Q: What does HSE06 give for an O vacancy plus 2 H near the a-SiO2/a-InGaZnO4 heterointerface, model 2 (at a depth of 5.7 Å in amorphous SiO2 from interface 2) (remark: one site in one model; includes a wider rearrangement of the stack; the passivant doesn't stay bonded at the defect; an unsure charge correction; its depth differs with its charge; not checked against measurements)?
A: The total binding energy with respect to 2 isolated H atoms (positive = stable), Fermi level at the a-InGaZnO4 valence band edge is 8.64 eV and the passivation energy gain relative to 2 free H atoms (positive = bound), for a midgap Fermi level in a-InGaZnO4 is 6.01 eV.